surface reaction SiI2N(CH3)2_ads → N(CH3)2_ads + SiI2_ads at the Si/Ti-terminated (0001) surface of Ti5Si3
functional: harmonic transition-state theory on optB88-vdW//rev-vdW-DF2
remark: the same calculation in rev-vdW-DF2 missed its lab check on barriers; the program warned about an electronic state
200 °C forward rate constant, log10(k/s⁻¹): 1.2
300 °C forward rate constant, log10(k/s⁻¹): 3.5
400 °C forward rate constant, log10(k/s⁻¹): 5.0
log10(k_rev/s⁻¹) at 300 °C, per site at unit coverages: 1.4

amorphous oxide of In and Zn in the atomic ratio 1:3, O atom (bonded to 1 In and 2 Zn; 2.77 Å from the defect) at interstitial H (charge -1; as a hydroxyl; nearest metals In at 2.4 Å, In at 2.5 Å, Zn at 2.6 Å, Zn at 2.8 Å and In at 3.0 Å)
functional: DFT-r2SCAN
remark: not checked against measurements; a learned potential made the glass; it may ionize in a larger cell; metals trap two of the electrons, and in HSE06 such forms are almost never as stable as charge +1; without the cell's charged background, about 0.2 eV higher per unit of positive charge; with the core hole its sign may differ
O 1s binding energy shift in the initial-state approximation, relative to the O mean in the pristine film: -0.50 eV
O 1s binding energy shift without final-state effects, relative to the same atom in the absence of the defect: -0.26 eV

a-InGaZnO4 (cooling rate 270 K/ps), O atom (bonded to 2 In and 1 Ga; 3.90 Å from the defect) at an O vacancy with one H 4.0 Å away (charge +1; as H on metal; the missing O was bonded to 1 In and 2 Zn; the metals nearest to the vacant site are Zn at 1.8 Å, In at 2.2 Å, Zn at 2.3 Å, In at 2.8 Å and Ga at 3.1 Å)
functional: DFT-r2SCAN
remark: such values missed their lab check; a learned potential made the glass; includes a lasting rearrangement of the glass
C_Q(¹⁷O): 3.83 MHz
electric field gradient asymmetry parameter: 0.31

the reaction CHNH2* → CNH2* + H* on Al-terminated NiAl(100)
functional: rev-vdW-DF2
remark: not checked against measurements
ΔE_rxn (species adsorbed separately): 0.57 eV

reaction 1/2 [Cu(iPr-amd)]2(g) + 7/6 AlI3(g) → Cu(s) + 7/6 AlI(g) + CH3CH(CH3)NCHCH3(g) + 2/3 CH2CCH2(g) + HCN(g) + 7/3 HI(g), iPr-amd: N,N'-diisopropylacetamidinate
functional: RPBE//rev-vdW-DF2
remark: this method missed its lab check, putting depositions too far uphill
ΔE_rxn (electronic): 6.16 eV
Gibbs free energy of reaction at 200 °C and 1 bar partial pressure of each gas: 2.17 eV
Gibbs free energy of reaction at 300 °C and 1 bar partial pressure of each gas: 1.45 eV
Gibbs free energy of reaction at 400 °C and 1 bar partial pressure of each gas: 0.74 eV

(001)-oriented SnF4 surface, reaction Sn(OH)3* + F* + H2O(g) → Sn(OH)4* + HF(g) at a top Sn atom (originally bonded to 6 F), 1.65 nm² cell
functional: r2SCAN+rVV10
remark: not checked against measurements; a state is an ion pair, not a neutral adsorbed molecule
energy of reaction for ligand uptake: 0.03 eV

α-Al2O3 [R-3c], Ca on Al's site next to Zr on Al's site, charge -1, spin 1/2, about C3 symmetry
functional: DD-PBE0 on HSE06 geometries
spin population summed over all Al atoms: 0.02 electrons
spin population summed over all Ca atoms: 0.04 electrons
spin population summed over all O atoms: 0.26 electrons
spin population summed over all Zr atoms: 0.68 electrons

ordered Ga0.875Al0.125As [F-43m], P replacing Al (P(Al)), an ordered alloy
functional: r2SCAN with HSE06 band edges
remark: spin-orbit coupling matters here, and is left out
(2+/+) charge transition level above the VBM: 0.61 eV
(2+/+) charge transition level below the CBM: 0.87 eV
(+/0) charge transition level above the VBM: 1.00 eV
(+/0) charge transition level below the CBM: 0.48 eV